- 3C-SiC, Co dopant on a Si site, 3C polytype, charge 0, spin 1/2, about Cs symmetry, nucleus: Si with 4 C at 1.87 to 1.89 Å, 3.13 Å from the atom with the most spin, mean of 2 alike: HSE06 (remark: the isotropic part lacks core polarization) ²⁹Si isotropic hyperfine coupling constant -24.2 MHz, anisotropic HF interaction constant b for ²⁹Si (defined by A∥ = a + 2b) -1.64 MHz
- diamond cubic Si (Fd-3m), S on Si's site next to interstitial F, charge 0, spin 1/2, about Cs symmetry, nucleus: Si with 4 Si at 2.36 to 2.37 Å, 5.88 Å from the atom with the most spin, mean of 3 alike: PBEsol on HSE06 geometries (remark: probably depends on the cell's size; sensitive to the k-mesh; the isotropic part lacks core polarization) ²⁹Si isotropic hyperfine coupling constant -19.6 MHz, anisotropic HF interaction constant b for ²⁹Si (defined by A∥ = a + 2b) -0.25 MHz